{"compound": "InGaZnO4 (amorphous)", "system": "Ga atom (bonded to 4 O; 2.48 Å from the defect) at interstitial H (charge -1; as a hydroxyl; nearest metals Ga at 2.5 Å, Ga at 2.7 Å, In at 2.7 Å, Zn at 2.7 Å and Ga at 2.8 Å)", "method": "LAK on r2SCAN geometries", "remark": "such values missed their lab check; a learned potential made the glass; it may ionize in a larger cell; metals trap two of the electrons, and in HSE06 such forms are almost never as stable as charge +1; includes a lasting rearrangement of the glass", "nuclear quadrupole coupling constant C_Q of ⁷¹Ga [MHz]": 18.6}